Computed values

Task: estimate the DFT (r2SCAN) result for As-site-doped InAs (F-43m) with 6.6×10²⁰ Ge atoms per cm³ (3.7% of that sublattice) (neutral dopants periodically arranged on sites of -43m symmetry, undoped lattice constants from r2SCAN+rVV10) (remark: not checked against measurements).
Answer: average first-shell distance around germanium 2.589 Å, distance of Ge from the ideal lattice position 0.00 Å and mean bond distance between the atom to be replaced and its first neighbours in the perfect host crystal 2.634 Å

Q: What does DFT (r2SCAN) give for GaN (space group P63mc) doped with 2.7×10²¹ cm⁻³ Ge (6.25% of the N sublattice) (ordered doping, neutral 3m-symmetry centers, lattice parameters constrained to those of the undoped r2SCAN crystal) (remark: not checked against measurements)?
A: The average first-shell distance around germanium is 2.207 Å, the shortest distance from Ge to an atom in its first coordination shell is 2.202 Å, the longest Ge nearest-neighbor bond length is 2.209 Å, the distance of Ge from the ideal lattice position is 0.14 Å and the mean bond distance between the atom to be replaced and its first neighbours in the perfect host crystal is 1.948 Å.

Q: What does DFT (r2SCAN) give for In2O3 (Ia-3) with Ge on 3.12% of the In sites (9.5×10²⁰ cm⁻³) (periodic array of neutral dopants, site beside 6 O, at the undoped r2SCAN lattice, site symmetry -3) (remark: not checked against measurements; another form is close in energy, and other methods may prefer it)?
A: The average first-shell distance around germanium is 1.961 Å, the distance of Ge from the ideal lattice position is 0.00 Å, the mean bond distance between the atom to be replaced and its first neighbours in the perfect host crystal is 2.183 Å, the mean lattice strain Δa/a on cell relaxation is -0.175 %, the linear lattice strain per unit dopant concentration is -1.83 Å3 and the calculated ΔEg from dopant-induced strain only is 0.030 eV.